Within LAK ΔSCF on r²SCAN geometries, an In atom (neighbours O at 2.07, 2.10, 2.17, 2.17 and 2.41 Å; nearest metal Zn at 3.06 Å; 2.32 Å from the defect) at an O vacancy (charge +2; the missing O was bonded to 2 In and 1 Ga; nearest metals Ga at 2.1 Å, In at 2.3 Å, In at 3.2 Å, In at 3.2 Å and Zn at 4.0 Å) in a-InGaZnO4 at a low density of 4.75 g/cm³ (remark: not checked against measurements; a learned potential made the glass; includes a lasting rearrangement of the glass; without the cell's charged background, about 0.2 eV higher per unit of positive charge) is found to have a core-level In 3d binding-energy shift (relative to its element's mean in the defect-free film) of 0.47 eV. Rh(CH2CHCH2)(CO)2 adsorbed on a MnP-type RhSi(011) slab (axes b < a < c), Si-terminated and precovered with 7.6 I per nm² (1.58 nm² cell) was studied in rev-vdW-DF2 (remark: an adsorbed state may be short-lived), where its net Bader charge on the adsorbate equals 0.01 e, its work function change on adsorption equals -0.19 eV and its highest harmonic wavenumber of the adsorbate equals 3126 cm-1. A Ga atom (neighbours O at 1.79, 1.83, 1.84 and 1.94 Å; nearest metal In at 3.04 Å) in amorphous indium gallium zinc oxide with an atomic ratio of In:Ga:Zn = 1:1:4 (defect-free, quenched sample 6) was studied in DFT (r2SCAN) (remark: not checked against measurements; a learned potential made the glass), where its initial-state Ga 1s binding-energy shift (relative to its element's mean in the defect-free film) equals 0.18 eV. A vacancy of N next to interstitial H in β-Si3N4 [P63/m] (on the N site with 3 Si neighbours at a mean 1.74 Å, net spin 0 μB at charge -2 and 1 μB at charge -3) was studied in hybrid DFT (HSE06) (remark: such barriers missed their lab check, and real ones can be far lower), where its classical capture barrier from the configuration-coordinate curves (electron capture at charge -2) equals 0.21 eV and its Marcus capture barrier (electron capture at charge -2) equals 0.21 eV. Within RPBE//rev-vdW-DF2, AlH3(N(CH3)3) adsorbed on Al/Ni-terminated NiAl(110) precovered with 3.7 (Cp) per nm² (1.64 nm² cell) (remark: the same calculation in rev-vdW-DF2 missed its lab check on clean surfaces; the layer rearranges into a higher form than its reference, and a lower one may exist) is found to have an adsorption energy (negative if bound) of 0.13 eV. The reaction Zr(C2H5)3* + F* → Zr vacancy + ZrF(C2H5)3(g) at a top Zr atom (originally bonded to 6 F) on β-ZrF4 (-111) surface (1.80 nm² cell) was studied in RPBE//r²SCAN+rVV10 (remark: not checked against measurements), where its desorption energy of the etch product equals -0.06 eV. Within transition-state theory on r²SCAN+rVV10, one Ni adatom on the Cu(100) surface biaxially compressed by 1.5% (remark: not checked against measurements; the prefactor is assumed, and may be tenfold off) is found to have a rate per path of exchange with a surface atom (25 °C) of 6.6e-05 s⁻¹, a rate per path of exchange with a surface atom (100 °C) of 0.15 s⁻¹, a rate per path of exchange with a surface atom (250 °C) of 1000 s⁻¹ and a rate per path of exchange with a surface atom (400 °C) of 140000 s⁻¹. Within HSE06 on r²SCAN geometries, a Ga atom (bonded to 5 O; 3.56 Å from the defect) at an O vacancy holding one H (charge -1; as H on metal; the missing O was bonded to 1 Ga and 2 Zn; nearest metals Zn at 1.6 Å, Ga at 1.6 Å, Zn at 2.6 Å, Zn at 2.7 Å and Zn at 3.4 Å) in amorphous indium gallium zinc oxide with an atomic ratio of In:Ga:Zn = 2:1:1 (remark: such values missed their lab check; a learned potential made the glass; it may ionize in a larger cell; metals trap two of the electrons, and in HSE06 such forms are almost never as stable as charge +1) is found to have a quadrupole coupling C_Q of ⁷¹Ga of 16.0 MHz. An ordered monolayer of the thiol C8H18S (R-SH → RS* + ½ H2, R = octyl) on bare WC(0001), ending in W was studied in r²SCAN+rVV10 on rev-vdW-DF2 geometries (remark: this kind of calculation missed its lab check), where its packing density with the lowest energy per molecule (out of 3.9, 4.55 and 5.47) equals 3.90 molecules/nm². Within one-shot HSE06 on r²SCAN+rVV10 orbitals and geometries, a substrate-free ZrO2 film with a thickness of 6 cation layers, cut parallel to the (100) plane of the polar Pca21 crystal (polar axis c, 1×2 cell, bare, doped with 2 Lu for Zr and 1 O vacancy per 51 Å² cell, dopants in the second cation layer) (remark: the same calculation in r2SCAN+rVV10 missed its lab check; the doped film is only metastable; the doped film is only metastable with the dopants in the middle; includes a rearrangement of a face with the dopants in the middle) is found to have a segregation energy from the film's middle (negative if favorable) of -0.078 eV per Lu. Within rev-vdW-DF2, the reaction Al(CH3CH(CH2)CH3)(hfac)* → Al(hfac)* + CH3CH(CH2)CH3* on Al/Cu-terminated η2-CuAl(001) (axes b < c < a) (hfac: hexafluoroacetylacetonate) (remark: this method puts whole depositions too far uphill) is found to have a reaction energy (each species adsorbed separately) of 0.61 eV. A Ga atom (bonded to 5 O at 1.82 to 2.20 Å) in amorphous indium gallium zinc oxide with an atomic ratio of In:Ga:Zn = 2:1:2 (defect-free, quenched sample 7) was studied in LAK on r²SCAN geometries (remark: such values missed their lab check; a learned potential made the glass; the sign means little, as η is near 1), where its quadrupole coupling C_Q of ⁷¹Ga equals -14.6 MHz.